Calculations on tetragonal HfPt₂Pb [#123] with RPA@r2SCAN (remark: doubtful: the cell and its end members may not have kept one structure) yield an energy of mixing from Hf3Pb and Pt3Pb in the Pm-3m structure of -291.5 meV/atom.
Calculations on an atomically thin sheet of tetragonal TaSiTe [#129] (2-layer stack) with HSE06+D3(BJ) yield a calculated band gap of 0.00 eV.
Calculations on a Cu_{Zn} center in orthorhombic ZnSiO₃ (zinc metasilicate) [#72] (1 out of 8) with HSE06 (remark: doubtful) yield a calculated widest gap near the Fermi level of 4.234 eV.
Calculations on a v_{B}× center (site 2 of 2) in rhombohedral Al₃B₂P₅ [#160] (30-atom host supercell) with r²SCAN (remark: doubtful: the moment doesn't fit the electron count, so bands are partly filled on this k-mesh) yield a net spin moment of the cell of 1.262 μB and a largest spin moment on one atom of 0.184 μB.